Computed values

Compound; Space group; Functional; Result
NiInTiS3; P21/m; r²SCAN; "C11 42.7 GPa; C12 22.3 GPa; C13 23.2 GPa; C22 106 GPa; C23 25.8 GPa; C33 72.3 GPa"
K3CuCd2F9; C2/m; r2SCAN+U; ΔEf -2.60 eV per atom